Computed values

formula  symmetry  case  theory  remark  result  experiment
ordered Sn$_{0.5}$Si$_{0.5}$C  P3m1  -  PBEsol  -  bulk modulus 169 GPa  -
lead tin selenide (PbSn$_4$Se$_5$)  I4/mmm  +2.4% uniaxial deformation along [100], cell otherwise fixed  PBE  -  energy relative to the unstrained cell 3.963 meV/atom; uniaxial stress, positive in tension 1.819 GPa  -
Ba$_3$S$_2$Se  P$\bar{6}$m2  -  SCAN  -  volume 34 Å³ per atom  -
cesium cadmium lead bromide (Cs$_4$CdPb$_3$Br$_{12}$)  Im$\bar{3}$m  (001) in-plane biaxial strain of +1.2%  PBEsol  -  energy relative to the unstrained cell 1.720 meV/atom; mean in-plane stress, positive in tension 0.636 GPa  -
potassium phosphide (K$_3$P)  P6$_3$/mmc  -  PBE  -  density 1.711 g/cm³; mean distance to the nearest neighbour 3.317 Å; lattice constant a 5.728 Å; lattice constant c 10.13 Å; mean distance from the P site to its 11 nearest neighbours 3.544 Å  a = 5.69 Å (hexagonal)
nickel niobium silicide (NiNbSi$_2$)  Pmmm  -  MACE-MPA-0 (machine-learned potential)  doubtful: it relaxed to a cell whose proportions differ from the given one's by over 8%  bulk modulus 196 GPa  -
Ga6AsSb5  Cm  -  PET-OMAD-S (machine-learned potential)  -  lowest optical phonon at the zone centre (negative if imaginary) 40.40 cm⁻¹  -
A7 Sb  -  (0001) in-plane biaxial strain of +1%  PBE+D3(BJ)  -  energy relative to the unstrained cell 2.058 meV/atom; mean in-plane stress, positive in tension 1.021 GPa  -
barium hafnium titanium oxide (Ba$_3$HfTi$_2$O$_9$)  P4/mmm  -  PBE  -  mean electron effective mass 0.68 electron masses  -
titanium tantalum niobium carbide (Ti$_3$TaNb$_2$C$_6$)  P2/m  -  r2SCAN  -  shortest distance from Ti to its first shell of neighbours 2.173 Å; longest distance from Ti to its first shell of neighbours 2.222 Å  -
ZrTe2  P-3m1  -  PBE+D3(BJ)  -  volume 28 Å³ per atom  -
cadmium zinc selenide (Cd$_4$Zn$_3$Se$_7$)  Imm2  -  PBE  -  mean electron effective mass 0.07 electron masses  -